Computed values

GGA-PBEsol run on GeSi₂N₄(010) (space group P2₁/m), 7.5 Å film finished: electron affinity χ = 4.92 eV
TPSS run on anti-CdCl2-type Cs₂O(112̄0), 6.2 Å film finished: electron affinity χ = 1.23 eV; vs experiment: Cs2O (R-3m): electron affinity = 0.6 eV (approximate)